Computed values

## Al2BAs3 (Imm2, #44), V_B^{×} center, 30-atom host supercell, chemical potentials taken from the elemental phases
MACE-MPA-0 (machine-learned potential) results
formation enthalpy: 0.51 eV

## SrCa2LaIr (P2/m, #10), Pt_Ir center, 1 of 6 replaced
SevenNet-0 (machine-learned potential) results
substitution energy E_sub: -1.13 eV

## BaNiO3 (P63mc, #186), Ta_Ni center, 1 of 6 replaced
SOGGA results
remark: doubtful: it includes the strain energy of another functional's geometry
substitution energy E_sub: -6.05 eV

## BaLa2MnS5 (I4/mcm, #140), Zr_La center, 1 of 8 replaced
B1WC results
remark: not the ground state; doubtful
calculated largest energy gap near the Fermi level: 0.627 eV
calculated HOMO-LUMO energy gap ΔE_HL: 0.627 eV

## Pd3Au (I4/mmm, #139), Au_Pd^{×} center (site 2 of 2), simulation box of 32 atoms
DFT (r2SCAN) results
near-Fermi-level density of states (DOS, window half-width ≈ 0.4 eV): 1.339 states/eV per atom

## Ti6In2O (P-3m1), (10-10) surface, 20.3 Å film
vdW-DF3-opt2 results
WF: 4.35 eV

## Zr3Ir2RhGa3 (P-62m, #189), (10-10) slab, film 12.4 angstroms in thickness
DFT (PBEsol) results
near-Fermi-level density of states (DOS, window half-width ≈ 0.2 eV): 0.592 states/eV per atom

## La2CoPtGe4 (Amm2, #38), (010) slab, film 10.7 angstroms in thickness
DFT (PBEsol) results
WF: 3.78 eV

## ZnIn4Ga5 (P1, #1), Ge_Ga center (site 2 of 5), 1 of 15 replaced
DFT (PBEsol) results
substitution energy E_sub: 0.13 eV

## Ga4Al3As7 (C2, #5), V_Ga^{×} center (site 1 of 2), simulation box of 56 atoms
DFT-LDA results
calculated largest energy gap near the Fermi level: 0.864 eV
calculated HOMO-LUMO energy gap ΔE_HL: 0.000 eV

## Er (P63/mmc, #194)
PBEsol+SOC results
magnetic moment per atom: 2.16 μB/atom
measured: saturation moment per atom = 9.1 μB (0 K)

## CsC2N5 (C2/c, #15), Ge_C center (2-fold site), 1 of 8 replaced
r2SCAN+rVV10 results
remark: doubtful: it includes the strain energy of another functional's geometry
substitution energy E_sub: 3.42 eV

## ScSbSe2Te (P1, #1), Se_i^{×} center, 40-atom host supercell, chemical potentials taken from the elemental phases
r2SCAN+D3(BJ) results
formation enthalpy: 1.08 eV

## MnCo2Si (P4/mmm, #123), V_Mn^{×} center, simulation box of 32 atoms
DFT (r2SCAN) results
average outward breathing displacement of the defect's nearest neighbours: -0.025 Å
displacement d_max of the most displaced host atom: 0.031 Å

## Ni3Cu (Imm2, #44)
hybrid DFT (HSE06) results
remark: doubtful: it includes the strain energy of another functional's geometry
formation energy per atom: 0.04 eV per atom

## Ca2VO4 (Pbam, #55), (010) slab, film 13.7 angstroms in thickness
DFT (r2SCAN) results
magnetic moment per atom: 0.14 μB/atom

## ZrScIr3In2 (Pm, #6)
DFT (PBEsol) results
mean atomic volume: 18.4 Å^3/atom

## Hf5Ge3 (P63/mcm), Sc substituting for Hf (8-fold site), 1 in 20
SG4 results
remark: doubtful: it includes the strain energy of another functional's geometry
substitution energy E_sub: -0.08 eV

## ScNi2Sb (P63/mmc, #194)
DFT (PBEsol) results
elastic constant C33: 192.4 GPa
elastic constant C44: 66.84 GPa
Voigt-Reuss-Hill Poisson ratio ν_VRH: 0.296
longitudinal sound velocity v_l (polycrystalline): 5.450 km/s
transverse elastic wave velocity in the polycrystal: 2.934 km/s
θ_D from elastic constants: 392.2 K

## Ruddlesden–Popper Sr3Ti2O7 (I4/mmm), Au substituting for Ti, 1 in 8
DFT (PBEsol) results
remark: doubtful
cell spin magnetic moment: 0.111 μB
largest single-site spin moment (m_max): 0.048 μB

## Nb5Se4 (I4/m, #87), S_Se center, 1 of 12 replaced
DFT-LDA results
near-Fermi-level density of states (DOS, window half-width ≈ 0.4 eV): 0.564 states/eV per atom

## BaSnZnSb2 (Cc, #9), Sn_Zn^{×} center, simulation box of 30 atoms
DFT (r2SCAN) results
average outward breathing displacement of the defect's nearest neighbours: 0.204 Å
displacement d_max of the most displaced host atom: 0.358 Å

## Zn3AsPO8 (P1, #1)
DFT (r2SCAN) results
hole eff. mass (directional harmonic avg.): 2.068 m_e
median of the energy distribution of optical transitions: 11.14 eV
excess enthalpy over a mechanical mixture of P-1 Zn3P2O8 and P-1 Zn3As2O8: -0.395 meV per atom

## IrSn (P-3m1, #164), vanadium substitutional on tin, 1 of 18 replaced
PET-OMAD-S (machine-learned potential) results
substitution energy E_sub: 0.78 eV

## Ti4TaRu3Al2 (P4mm, #99), (110) slab, film 6.4 angstroms in thickness
hybrid DFT (HSE06) results
calculated band gap: 0.00 eV

## NiAuSn4 (P21/c, #14)
DFT (PBEsol) results
compression modulus: 78 GPa

## AgInBi (Immm, #71), (001) slab, film 17.6 angstroms in thickness
hybrid DFT (HSE06) results
WF: 4.28 eV

## PbSb2O6-type MnSb2O6, (11-20) slab, film 7.8 angstroms in thickness
LDA+U results
magnetic moment per atom: 0.56 μB/atom

## Pd2NiIn3 (P4/mmm, #123)
DFT (r2SCAN) results
near-Fermi-level density of states (DOS, window half-width ≈ 0.4 eV): 0.366 states/eV per atom

## TiCl2, vanadium substitutional on titanium in a sheet, 1 of 12 replaced
DFT (r2SCAN) results
E_vac − E_CBM: 3.78 eV

## U2Fe2Sn (P4/mbm), (100) surface, 7.2 Å film
DFT (PBEsol) results
WF: 3.32 eV

## ordered Si0.5Sn0.5 (I-4m2, #119), Ge_Sn center (next to 4 Sn), x_Ge = 10%
r2SCAN+D3(BJ)-ATM results
near-Fermi-level density of states (DOS, window half-width ≈ 0.4 eV): 0.049 states/eV per atom